Simulation summary

F diffusion along the Σ5 (210)[001] symmetric tilt grain boundary in fcc Rh was studied in DFT-PBEsol (remark: the same calculation in r2SCAN missed its lab check), where its segregation energy relative to the most stable site in bulk Rh (negative = favourable) equals -1.39 eV.